DFT results

DFT-LDA predicts that a neutral oxygen vacancy (next to 1 Ge, 1 Si and 1 Sn) in Sn2SiGeO8 (Immm) (24-atom supercell, elemental reference states) (remark: doubtful: it includes the strain energy of another functional's geometry) has a defect formation enthalpy ΔHf of 4.47 eV.

optB88-vdW predicts that a neutral tin-on-silicon antisite (site 3 of 4) in SnSi4C5 (R3m) (30-atom supercell, elemental reference states) (remark: doubtful: it includes the strain energy of another functional's geometry) has a defect formation enthalpy ΔHf of 2.75 eV.

PET-OMat-S (machine-learned potential) predicts that a neutral niobium vacancy in WNbSe4 (P-6m2) (24-atom supercell, elemental reference states) (remark: doubtful: it includes the strain energy of another functional's geometry) has a defect formation enthalpy ΔHf of 4.14 eV.

DFT (PBEsol) predicts that a neutral arsenic self-interstitial in proustite (Ag3AsS3) (28-atom supercell, elemental reference states) has a defect formation enthalpy ΔHf of 0.92 eV.

PET-OMat-S (machine-learned potential) predicts that a neutral iron-on-cobalt antisite in PdCoFe (Imm2) (27-atom supercell, elemental reference states) has a defect formation enthalpy ΔHf of -0.03 eV.

PBE+D3(BJ) gives a neutral carbon interstitial in Al3Ag (P4/mmm) ((001) biaxial strain ε = -1%, 32-atom cell, Ag-rich limit) (remark: doubtful: it includes the strain energy of another functional's geometry) a defect formation enthalpy ΔHf of 1.39 eV.

SCAN gives a neutral copper self-interstitial in Al4CuPt (R-3m) (24-atom supercell, elemental reference states) (remark: doubtful: it includes the strain energy of another functional's geometry) a defect formation enthalpy ΔHf of -0.43 eV.

BLYP predicts that a neutral titanium-on-zirconium antisite in Ti2ZrN3 (I4/mmm) (30-atom supercell, elemental reference states) (remark: doubtful: it includes the strain energy of another functional's geometry) has a defect formation enthalpy ΔHf of -0.56 eV.